DFT results

Calculations on Ag diffusing interstitially in tetragonal TiAlN2 in I41/amd (alloy with an ordered atomic arrangement) with RPBE on r²SCAN geometries (remark: not checked against measurements) yield a migration barrier (in all three dimensions) of 1.30 eV and a solution energy at the highest saddle (against bulk Ag) of 12.47 eV. Calculations on S substituting for Mo at the coincidence interface of tetragonal MoSi2(110) with N-terminated wurtzite AlN(000-1) (substituting for Mo 1.6 Å from the interface plane, one solute atom per 0.71 nm², matched at 4:9 surface cells, rotated by 0.1°, AlN strained by -2.8% and -3.1%) with r²SCAN (remark: not checked against measurements; an idealized interface, with no sites tried inside the AlN; the solute relaxes over 1 Å off that site) yield a segregation energy from a substitutional site in bulk MoSi2 (negative if bound) of -2.87 eV. Calculations on the (Cu_Zn–N_O) defect complex in wurtzite zinc monoxide in P63mc (charge +2, spin 1, about Cs symmetry, nucleus: Zn with 4 O at 1.92 to 2.11 Å, 2.72 Å from the atom with the most spin, mean of 2 alike) with r²SCAN on HSE06 geometries yield a quadrupole coupling eQVzz/h of ⁶⁷Zn of 31.8 MHz and a net spin on the atom (in its Voronoi cell) of 0.011 electrons. With transition-state theory on optB88-vdW//r²SCAN+rVV10, we obtain for MoOCl4 adsorbed on a full inhibitor layer of butanethiol (bound by BuSH → C4H9S* + ½ H2; 5.9 per nm²), less one molecule per cell, on bare Mo(110) surface (cell footprint 1.54 nm², gas pressure set to 10 Pa) (remark: not checked against measurements; its electronic state is in doubt; the inhibitors move aside, over an unknown barrier; with estimated vibrations) a log10 of the equilibrium fractional coverage by the intact molecule, ignoring reactions (400 °C) of 0.0. With r²SCAN ΔSCF, we obtain for a Ga atom (neighbours O at 1.86, 1.89, 1.89 and 1.92 Å; H at 1.80 Å; nearest metal Zn at 2.97 Å; 1.8 Å from the defect) at interstitial H (charge -1; as H on metal; nearest metals Ga at 1.8 Å, Zn at 1.8 Å, Zn at 2.0 Å, Ga at 2.7 Å and In at 3.5 Å) in amorphous InGaZnO4 (cooled at 270 K/ps) (remark: not checked against measurements; a learned potential made the glass; usually not the lowest form at this charge; without the cell's charged background, about 0.2 eV higher per unit of positive charge) a core-level Ga 2p binding-energy shift (relative to its element's mean in the defect-free film) of -0.29 eV. Calculations on gaseous Ge(SH)2⁻ (doublet, anion of: bis(sulfanyl)germanium) with ωB97X-D3(BJ) yield a zero-point energy of 0.483 eV, a lowest harmonic wavenumber of 130 cm-1 and a highest harmonic wavenumber of 2732 cm-1. With TASK on r²SCAN geometries, we obtain for the P63mc phase of GaN incorporating 1.2×10²¹ S atoms per cm³ in place of 2.78% of its N atoms (periodically repeated neutral dopants, lattice constants fixed at the undoped r2SCAN values, no SOC) (remark: not checked against measurements) a shift of the valence band edge on doping (aligned at the host's cores) of -0.044 eV, a spectral weight kept by the valence band edge of 98 %, a share of the valence band edge on S of 1.4 %, a shift of the conduction band edge on doping (aligned at the host's cores) of -0.043 eV, a spectral weight kept by the conduction band edge of 97 % and a share of the conduction band edge on S of 0.8 %. Calculations on the (111)/(110) interphase boundary between fcc iridium and Os2Al3-structure Ru2Al3 (written bottom/top, 15:3 surface unit cells matched, mismatch strain up to 2.1%, each crystal twisted by 25° from the previous one (close-packed rows)) with r²SCAN (remark: this method missed its lab check; an idealized interface) yield a work of adhesion (between the lower Ir and the upper Ru2Al3) of 4.09 J/m². With HSE06, we obtain for tetragonal LaRu2Ge2 in I4/mmm (cell and coordinates from the r²SCAN meta-GGA) a mean Fermi velocity of 6.89 ×10⁵ m/s. Calculations on FeB-type YPt in Pnma (axes b < c < a) with r²SCAN yield a lattice constant a of 7.075 Å, a lattice constant b of 4.491 Å and a lattice constant c of 5.557 Å. Calculations on the reaction Ru(tmm)(CO)3 → Ru(tmm)(CO)2* + CO* (Ru(tmm)(CO)3 = tricarbonyl(trimethylenemethane)ruthenium) at a full inhibitor layer of ethanol (bound by EtOH → C2H5O* + ½ H2; 5.7 per nm²), less one molecule per cell, on bare Ru(0001) surface (surface cell area 1.57 nm²) with r²SCAN+rVV10 (remark: the inhibitors move aside, over an unknown barrier) yield a Bader charge of the reacting C atom at the transition state of 0.54 e. Calculations on the (O_N–O_N) defect complex in beta-trisilicon tetranitride (charge 0, C1 symmetry, local vibrational mode: the only one, an asymmetric Si-O-Si stretch) with r²SCAN (remark: the structure may be metastable in r2SCAN; may lie within the host's longitudinal optical band) yield a harmonic wavenumber of 1163 cm-1.